We ran ωB97M-V//PBE0-D3(BJ) in PySCF on the gas-phase reaction SiH2Br2 → SiHBr + HBr (remark: not checked against measurements) and found that its enthalpy of reaction at 298 K is 263.8 kJ/mol.

We ran r²SCAN-D4//PBE0-D3(BJ) on the gas-phase reaction PhEt → cyclo[C(CH2)CHCHCHCHCH] + CH3 (PhEt: ethylbenzene) and found that its enthalpy of reaction at 298 K is 286.4 kJ/mol.

When the gas-phase reaction MnCp2 + NH3 → MnCp(NH2) + CpH is calculated with PBE0-D3(BJ) (remark: not checked against measurements; a ground state's spin is unsure), the enthalpy of reaction at 298 K is 75.2 kJ/mol and the molar reaction entropy Δ_rS_m at 298 K and 1 bar is 16 J/(mol K).

When the gas-phase reaction Al(C2H5)2(dmap) → Al(CH3N(CH3)CHCH(CH3)O)(C2H5) + C2H6 (dmap: 1-dimethylamino-2-propoxide) is calculated with r²SCAN+rVV10//PBE0-D3(BJ) (remark: not checked against measurements), the enthalpy of reaction at 298 K is 153.6 kJ/mol.